## cubic Sc₂RuNi in Fm-3m, No. 225, Ni_Ru (q = 0), 32-atom supercell
LAK results
density of electronic states g(E) within roughly 0.4 eV on either side of the Fermi level: 0.466 states/eV per atom

## monoclinic Cu₂GeTe₃ (copper germanium telluride) in Cm, No. 8, Pb_Ge, 1/5 substitution
DFT-HSE06 results
density of electronic states g(E) within roughly 0.4 eV on either side of the Fermi level: 0.132 states/eV per atom

## tetragonal SrMgAlSn₂ in I-4m2, No. 119, Sb_Sn, 1/10 substitution
DFT-r2SCAN results
density of electronic states g(E) within roughly 0.4 eV on either side of the Fermi level: 0.314 states/eV per atom

## tetragonal CaAuF₄ in I4/mcm, No. 140
DFT-PBEsol results
remark: doubtful: the average over energy may be far from the value at the Fermi level itself, and can even change the other way
density of electronic states g(E) within roughly 0.4 eV on either side of the Fermi level: 0.425 states/eV per atom

## tetragonal HfTi₂C₃ in I4/mmm, No. 139, v_C (q = 0) (next to 4 Hf and 2 Ti), 30-atom supercell
AM05 results
density of electronic states g(E) within roughly 0.4 eV on either side of the Fermi level: 0.194 states/eV per atom

## Ba3SrNi2Bi2O12 in P-4m2
DFT-PBEsol results
density of electronic states g(E) within roughly 0.4 eV on either side of the Fermi level: 0.634 states/eV per atom
mixing energy relative to Ba₂NiBiO₆ and Sr₂NiBiO₆ in the Fm-3m structure: 0.727 meV per atom

## tetragonal La₂YSn in P4/mmm, No. 123
optB88-vdW results
density of electronic states g(E) within roughly 0.4 eV on either side of the Fermi level: 1.177 states/eV per atom

## RuPt5Ag4Cu4 in P1
DFT-PBEsol results
density of electronic states g(E) within roughly 0.4 eV on either side of the Fermi level: 0.639 states/eV per atom
mixing energy relative to Pt₃Ag₂Cu₂ and Ru₃Ag₂Cu₂ in the C2/m structure: 7.218 meV per atom

## trigonal HfTiSe₃Te in P3m1, No. 156, Bi_Te, 1/4 substitution
rev-vdW-DF2 results
density of electronic states g(E) within roughly 0.4 eV on either side of the Fermi level: 0.433 states/eV per atom

## La3Y2ScTe6 in C2/m, neutral Sc-on-La antisite (site 1 of 2), 36-atom cell
TM results
density of electronic states g(E) within roughly 0.4 eV on either side of the Fermi level: 0.719 states/eV per atom

## cubic V₇Pt in Im-3m, No. 229
DFT (LDA) results
density of electronic states g(E) within roughly 0.4 eV on either side of the Fermi level: 1.172 states/eV per atom

## orthorhombic ZrNi₅Pt₃ in Imm2, No. 44
DFT-r2SCAN results
density of electronic states g(E) within roughly 0.4 eV on either side of the Fermi level: 0.842 states/eV per atom
spin polarization around the Fermi energy: -60.60 %
maximum spin magnetic moment on a single atom: 0.740 μ_B

## rhombohedral Ag₃O₂ in R-3m, No. 166
SCAN results
density of electronic states g(E) within roughly 0.4 eV on either side of the Fermi level: 0.534 states/eV per atom

## tetragonal Ni₈Sb in I4/mmm, No. 139, v_Ni (q = 0) (next to 11 Ni and 1 Sb), 27-atom supercell
DFT (LDA) results
density of electronic states g(E) within roughly 0.4 eV on either side of the Fermi level: 1.623 states/eV per atom
spin polarization around the Fermi energy: -17.46 %
net spin magnetisation per cell: 4.205 μ_B
maximum spin magnetic moment on a single atom: 0.350 μ_B

## Y8Sb3PTe4 in R-3m
MS-PBEl results
density of electronic states g(E) within roughly 0.4 eV on either side of the Fermi level: 0.383 states/eV per atom

## TaRh4 in I4/mmm
DFT-PBEsol results
density of electronic states g(E) within roughly 0.4 eV on either side of the Fermi level: 1.095 states/eV per atom
VRH shear modulus G: 132.7 GPa
aggregate Young's modulus Y (VRH): 342.8 GPa
stiffness matrix element C11: 481.0 GPa
stiffness matrix element C12: 130.4 GPa
stiffness matrix element C13: 200.9 GPa

## hexagonal SrPd₆Sb₄ in P-6m2, No. 187
DFT-r2SCAN results
density of electronic states g(E) within roughly 0.4 eV on either side of the Fermi level: 0.424 states/eV per atom

## tetragonal Co₅Pd₃ in I4/mmm, No. 139
r2SCAN-L results
density of electronic states g(E) within roughly 0.4 eV on either side of the Fermi level: 0.993 states/eV per atom
spin polarization around the Fermi energy: -73.01 %
maximum spin magnetic moment on a single atom: 1.864 μ_B

## rhombohedral Zr₂VFe₃ in R-3m, No. 166
r2SCAN+rVV10 results
remark: doubtful
density of electronic states g(E) within roughly 0.4 eV on either side of the Fermi level: 0.776 states/eV per atom
spin polarization around the Fermi energy: 19.83 %
maximum spin magnetic moment on a single atom: 2.447 μ_B

## Hf3TaS2Te3Se3 in Pm
HSE06+D3(BJ) results
density of electronic states g(E) within roughly 0.4 eV on either side of the Fermi level: 0.273 states/eV per atom
mixing energy relative to Hf₃TaS₂Se₆ and Hf₃TaS₂Te₆ in the P2/m structure: 12.11 meV per atom

## orthorhombic Ta₄W₃Ir in Pmmm, No. 47, Hf_Ta (next to 8 W), dopant: Hf, 6.25%
HSE12s results
density of electronic states g(E) within roughly 0.4 eV on either side of the Fermi level: 0.448 states/eV per atom

## CaPd4In2Sn in R-3m, Ge substituting for Sn, 25% Ge
DFT-PBEsol results
density of electronic states g(E) within roughly 0.4 eV on either side of the Fermi level: 0.364 states/eV per atom

## hexagonal Ba₄Mg₂RhCu in P-6m2, No. 187, v_Mg (q = 0) (next to 3 Rh), 32-atom supercell
DFT-HSE06 results
density of electronic states g(E) within roughly 0.4 eV on either side of the Fermi level: 0.658 states/eV per atom

## Sn5Ge7 in Cm, Tl substituting for Sn (site 2 of 5), 1 in 10
PBEsol+D3 results
density of electronic states g(E) within roughly 0.4 eV on either side of the Fermi level: 0.161 states/eV per atom

## orthorhombic Pd₂Ge₃ in Pnma, No. 62, Co_Pd (6-fold site), dopant: Co, 6.25%
optB88-vdW results
density of electronic states g(E) within roughly 0.4 eV on either side of the Fermi level: 0.291 states/eV per atom

## trigonal La₃Bi₂S in P-3m1, No. 164
r2SCAN+SOC results
density of electronic states g(E) within roughly 0.4 eV on either side of the Fermi level: 0.375 states/eV per atom

## orthorhombic HfZrSn in Pnma, No. 62, Hf_Sn (q = 0), 24-atom supercell
AM05 results
density of electronic states g(E) within roughly 0.4 eV on either side of the Fermi level: 0.850 states/eV per atom

## tetragonal Mg₂Rh₂Zn in P4/mbm, No. 127, v_Zn (q = 0), 40-atom supercell
DFT-PBEsol results
density of electronic states g(E) within roughly 0.4 eV on either side of the Fermi level: 0.601 states/eV per atom

## TiRu3O8 in P2/m, neutral Ru vacancy (site 1 of 2), 48-atom cell
DFT-r2SCAN results
density of electronic states g(E) within roughly 0.4 eV on either side of the Fermi level: 0.513 states/eV per atom

## trigonal Sr₃TiFe₂O₉ in P-3m1, No. 164, v_Sr (q = 0) (site 2 of 2), 45-atom supercell
r2SCAN+rVV10 results
density of electronic states g(E) within roughly 0.4 eV on either side of the Fermi level: 0.126 states/eV per atom
spin polarization around the Fermi energy: 13.28 %
net spin magnetisation per cell: 22 μ_B
maximum spin magnetic moment on a single atom: 3.724 μ_B

## Ti3InN in Cmmm, S substituting for N, 1 in 6
DFT-PBEsol results
density of electronic states g(E) within roughly 0.4 eV on either side of the Fermi level: 0.691 states/eV per atom

## tetragonal RhIn₂ in P4/mmm, No. 123, Pd_Rh, 1/8 substitution
vdW-DF3-opt2 results
density of electronic states g(E) within roughly 0.4 eV on either side of the Fermi level: 0.504 states/eV per atom